{"compound": "Ag3Cu3Sn2", "space_group": "Pmm2", "method": "r²SCAN", "average DOS within approximately ±0.2 eV of the Fermi level [states/eV per atom]": 0.251}
{"compound": "CoNiAl2", "space_group": "P21", "system": "-2% uniaxial strain along [100]", "method": "r²SCAN", "average DOS within approximately ±0.2 eV of the Fermi level [states/eV per atom]": 0.721, "strain energy per atom [meV/atom]": 3.680, "uniaxial stress (tension positive) [GPa]": -5.073}
{"compound": "Si4C3Ge", "space_group": "Cm", "system": "+2% uniaxial strain along [001], other dimensions held", "method": "PBEsol", "average DOS within approximately ±0.2 eV of the Fermi level [states/eV per atom]": 0.117, "strain energy per atom [meV/atom]": 4.439, "uniaxial stress (tension positive) [GPa]": 5.962}
{"compound": "NbSnS4", "space_group": "C2/m", "method": "SCAN", "average DOS within approximately ±0.2 eV of the Fermi level [states/eV per atom]": 0.407}
{"compound": "rock-salt zirconium(IV) carbide", "space_group": "Fm-3m", "method": "PBEsol", "average DOS within approximately ±0.2 eV of the Fermi level [states/eV per atom]": 0.156, "average Fermi velocity [10⁵ m/s]": 5.546}
{"compound": "CuNi3In2", "space_group": "P-6m2", "system": "-1% biaxial strain in the (0001) plane", "method": "PBE", "average DOS within approximately ±0.2 eV of the Fermi level [states/eV per atom]": 0.517}
{"compound": "AgCuO4", "space_group": "Amm2", "system": "at 7.5 GPa", "method": "r²SCAN", "average DOS within approximately ±0.2 eV of the Fermi level [states/eV per atom]": 0.673}
{"compound": "SnGeO2S2", "space_group": "Cmmm", "system": "at 16 GPa", "method": "PBE", "remark": "doubtful", "average DOS within approximately ±0.2 eV of the Fermi level [states/eV per atom]": 0.062}
{"compound": "Ti3MoIrCu5", "space_group": "Amm2", "system": "at 8 GPa", "method": "LAK", "average DOS within approximately ±0.2 eV of the Fermi level [states/eV per atom]": 0.621}
{"compound": "Cu3Se2", "space_group": "Cmm2", "system": "-3.6% biaxial strain in the (001) plane", "method": "PBEsol", "average DOS within approximately ±0.2 eV of the Fermi level [states/eV per atom]": 0.752}
{"compound": "alpha-Sn", "space_group": "Fd-3m", "method": "PBE", "average DOS within approximately ±0.2 eV of the Fermi level [states/eV per atom]": 0.048}
{"compound": "CuZr", "space_group": "Cm", "system": "+1% biaxial strain in the (001) plane, other dimensions held", "method": "PBEsol", "average DOS within approximately ±0.2 eV of the Fermi level [states/eV per atom]": 1.016}